DFT results

harmonic transition-state theory on r2SCAN+rVV10//rev-vdW-DF2 gives the reaction Ru(cyclo[CH2CHCHCHCHCH])(PhEt)* → Ru(PhEt)* + cyclo[CH2CHCHCHCHCH]* on Ru(10-11) (PhEt: ethylbenzene) (remark: the same calculation in rev-vdW-DF2 missed its lab check on barriers; the saddle is mainly another motion than the bond's breaking) a log10 of the site-normalized backward rate constant in s⁻¹ at unit coverages, 300 °C of 9.7. harmonic transition-state theory on optB88-vdW//rev-vdW-DF2 gives the reaction Ir(C2H4)2(Cp)* → Ir(C2H4)2* + (Cp)* on Ir(211) (remark: the same calculation in rev-vdW-DF2 missed its lab check on barriers; the saddle has no imaginary mode on a rigid slab; it probably has a faster way to split) a log10 of the site-normalized backward rate constant in s⁻¹ at unit coverages, 300 °C of 5.7.